First-principles data

r2SCAN+rVV10 predicts that the reaction P-O + CH3OH → P-OCH3 + H-O of one molecule with one P-O bond in borophosphosilicate glass with three B and two P to 14 Si (modelled as Si28B6P4O75) (at one 1.59 Å bond picked as typical, with the attacked P bonded to 4 O, and the leaving O to 1 P and 1 Si at an angle of 129° to the bond, in the product) (remark: the glass is a bond-switching model) has a net Bader charge of the phosphorus atom under attack of 3.76 e, an atoms-in-molecules (AIM) net charge of the leaving oxygen of -1.46 e, a QTAIM charge of the molecule's O atom of -1.37 e and a Bader effective charge of the H atom that undergoes transfer of 0.65 e.